{"compound": "Al(001) contact on As-terminated GaAs(001) with As replaced by C at the interface", "system": "incorporated dose: 1.56x10^14 at/cm2", "method": "hybrid DFT (HSE06)", "remark": "an idealized interface; the same calculation in r2SCAN failed its lab check on Si and Ge", "segregation energy E_seg from the GaAs interior [eV]": -0.89, "Schottky barrier height change for electrons relative to the clean interface [eV]": 0.21}
{"compound": "4H-SiC(0001) covered by IrSi", "method": "r2SCAN with HSE06 band edges", "remark": "this method failed its lab check", "n-type Schottky barrier [eV]": 2.02, "p-type Schottky barrier [eV]": 1.12}
{"compound": "orthorhombic TiSi(210)/rhombohedral B(01-12) interface", "method": "r2SCAN+rVV10", "remark": "this method failed a lab check: work of separation", "work of separation (WoS) [J/m²]": 3.27}
{"compound": "Sb_Si at the CoSi2(110)/Si(110) interface", "system": "incorporated dose: 1.59x10^14 at/cm2", "method": "DFT (r2SCAN)", "remark": "an idealized interface; this method failed its lab check", "ΦBn [eV]": 0.21, "p-type Schottky barrier height [eV]": 0.57}
{"compound": "InGaSb (In fraction 0.9375)/CdMgTe (Cd fraction 0.75) heterojunction grown on InSb(110)", "method": "HSE06+SOC", "remark": "a layer has next to no gap", "valence band discontinuity ΔEv (positive if higher in In0.9375Ga0.0625Sb) [eV]": 0.888, "calculated energy gap of In0.9375Ga0.0625Sb [eV]": 0.013, "calculated energy gap of Cd0.75Mg0.25Te [eV]": 1.637}
{"compound": "Cu interstitial at the interface between GaAs and the Ge(001) substrate", "system": "incorporated dose: 1.55x10^14 at/cm2", "method": "DFT (r2SCAN)", "remark": "another sort of site lies lower", "interstitial energy in the germanium interior with respect to the main interface site [eV]": 0.09, "relative energy E_rel on an interior Ge lattice site (main interface site taken as zero) [eV]": -0.46, "ΔE (interface interstitial minus main interface site) [eV]": 0.00, "energy with respect to the main interfacial site when replacing Ge in the first atomic layer of germanium [eV]": -0.74, "energy of an interstitial in bulk GaAs relative to the main interface site [eV]": 0.32}
{"compound": "rhombohedral Ga7Te10(01-12)/4H-CdBr2(0001) [4H polytype] interface", "method": "r2SCAN+rVV10", "work of separation (WoS) [J/m²]": 0.07, "minimum atom–atom distance between film and substrate [Å]": 3.28, "interface dipole potential [eV]": 0.54}
{"compound": "cubic PbS(111) with a hexagonal CdSe(10-10) overlayer", "method": "r2SCAN+rVV10 with HSE06 band edges", "valence band discontinuity ΔEv (positive if higher in CdSe) [eV]": -1.13}
{"compound": "rhombohedral SnSb2Te4(0001) with a cubic Mg2Sn(111) overlayer", "method": "r2SCAN+rVV10 with HSE06 band edges", "valence band discontinuity ΔEv (positive if higher in Mg2Sn) [eV]": 0.63, "conduction band discontinuity ΔEc (positive if higher in Mg2Sn) [eV]": 0.45}
{"compound": "Pm-3m YPt3(100) on Fd-3m CoAl2O4(100)", "method": "r2SCAN+rVV10", "remark": "this method failed a lab check: work of separation", "work of separation (WoS) [J/m²]": 2.51}
{"compound": "Pnma NiGe(001) on Fd-3m LaNi2(100)", "method": "r2SCAN+rVV10", "work of separation (WoS) [J/m²]": 2.99, "minimum atom–atom distance between film and substrate [Å]": 2.24, "contact potential difference (CPD) [eV]": 2.09}
{"compound": "γ-Li3PO4(101) with a hexagonal NbN(10-10) overlayer", "method": "r2SCAN+rVV10 with HSE06 band edges", "remark": "this method failed a lab check: a barrier's change between two metals on one substrate", "n-type Schottky barrier [eV]": 4.81, "p-type Schottky barrier [eV]": 3.15}
{"compound": "Y(0001) on B-ended Mo2B(001) (CuAl2 structure)", "method": "r2SCAN+rVV10", "interfacial cleavage energy [J/m²]": 3.56, "adhesion energy Wad (capped at twice the metal's surface energy) [J/m²]": 2.42, "wetting angle θ [deg]": 0, "interfacial spacing d [Å]": 1.81}
{"compound": "4H-SiC–Si0.8Al0.2O1.9 interface", "method": "dielectric-dependent PBE0", "remark": "a learned potential made the glass", "calculated band gap of the dielectric [eV]": 8.977}
{"compound": "monoclinic As2S3(010) with a body-centered tetragonal In(101) overlayer", "method": "r2SCAN+rVV10 with HSE06 band edges", "remark": "this method failed a lab check: a barrier's change between two metals on one substrate", "n-type Schottky barrier [eV]": 0.81, "p-type Schottky barrier [eV]": 1.90}
{"compound": "Ca in Au at 900 K", "method": "DFT (r2SCAN)", "free energy of grain boundary segregation [eV]": -0.438, "segregation energy at the most favourable site [eV]": -0.592, "solute-induced volume change ΔV per solute atom [Å^3]": 7.262}
{"compound": "AlSb", "space_group": "F-43m", "method": "DFT (r2SCAN)", "remark": "a coarse k-mesh leaves it low", "high-frequency dielectric constant": 9.9, "experimental value": "electronic permittivity = 9.88 (zincblende, 300 K)"}
{"compound": "tetragonal AgTaF6(001) with a tetragonal Hf3Te2(001) overlayer", "method": "r2SCAN+rVV10 with HSE06 band edges", "remark": "this method failed a lab check: a barrier's change between two metals on one substrate", "n-type Schottky barrier [eV]": 2.04, "p-type Schottky barrier [eV]": 3.16}
{"compound": "GaN–Hf0.7Si0.3O1.45N0.36 interface", "method": "DFT (r2SCAN)", "remark": "a learned potential made the glass", "volumetric mass density of the gate dielectric [g/cm3]": 7.273, "optical permittivity of the dielectric": 4.013}
{"compound": "KNbO3/KNb0.5Sb0.5O3 heterojunction grown on NaNbO3(001)", "method": "a dielectric-dependent hybrid+SOC", "remark": "this method failed a lab check: barrier for electrons", "conduction band discontinuity ΔEc (positive if higher in KNb0.5Sb0.5O3) [eV]": 1.512}
{"compound": "4H-SiC–La0.7Y0.3O1.29N0.14 interface", "method": "r2SCAN with hybrid band edges", "remark": "a learned potential made the glass", "valence band discontinuity ΔEv (positive if higher in 4H-SiC) [eV]": 0.472}
{"compound": "rock-salt MgO(100)/α-Ta(100) interface", "method": "r2SCAN+rVV10", "remark": "this method missed its lab check", "film electronic permittivity (out-of-plane)": 3.02}
{"compound": "orthorhombic Ti6Ge5(010)/C-type Gd2O3(110) interface", "method": "r2SCAN+rVV10", "remark": "this method failed a lab check: work of separation", "work of separation (WoS) [J/m²]": 2.06}
{"compound": "Si(111) covered by VH2", "method": "r2SCAN with HSE06 band edges", "remark": "this method failed its lab check", "n-type Schottky barrier [eV]": 0.32, "p-type Schottky barrier [eV]": 0.80}
{"compound": "tetragonal LiOH(001) with an orthorhombic Ca3VN3(100) overlayer", "method": "r2SCAN+rVV10 with HSE06 band edges", "valence band discontinuity ΔEv (positive if higher in Ca3VN3) [eV]": 3.95, "conduction band discontinuity ΔEc (positive if higher in Ca3VN3) [eV]": -0.33}
{"compound": "Pd5In3 on CdZnTe2(001)", "method": "r2SCAN with HSE06 band edges", "remark": "this method failed its lab check", "n-type Schottky barrier [eV]": 0.69, "p-type Schottky barrier [eV]": 0.79}
{"compound": "CuPd(110) coating on ThO2(110)", "method": "r2SCAN+rVV10", "interfacial spacing d [Å]": 2.30}
{"compound": "cubic ZrN(100)/cubic AlAs(110) interface", "method": "r2SCAN+rVV10", "remark": "this method failed a lab check: work of separation", "work of separation (WoS) [J/m²]": 1.30}
{"compound": "orthorhombic Zn2SnO4(101) [spinel (111)] with a monoclinic MnPS3(001) overlayer", "method": "r2SCAN+rVV10 with HSE06 band edges", "valence band discontinuity ΔEv (positive if higher in MnPS3) [eV]": -1.24, "conduction band discontinuity ΔEc (positive if higher in MnPS3) [eV]": -1.07}
{"compound": "C2/m Nb2Se(100) on P-3m1 Nd2O3(0001)", "method": "r2SCAN+rVV10", "remark": "this method failed a lab check: work of separation", "work of separation (WoS) [J/m²]": 1.22}
{"compound": "hexagonal SrCuAs(10-10) with a tetragonal Hf3Te2(001) overlayer", "method": "r2SCAN+rVV10 with HSE06 band edges", "remark": "this method failed a lab check: a barrier's change between two metals on one substrate", "n-type Schottky barrier [eV]": 0.71, "p-type Schottky barrier [eV]": -0.19}
{"compound": "I-42d ZnGeAs2(110) on F-43m BeTe(110)", "method": "hybrid DFT (HSE06)", "remark": "not checked against measurements", "valence band discontinuity ΔEv (positive if higher in ZnGeAs2) [eV]": 0.28, "conduction band discontinuity ΔEc (positive if higher in ZnGeAs2) [eV]": -1.05}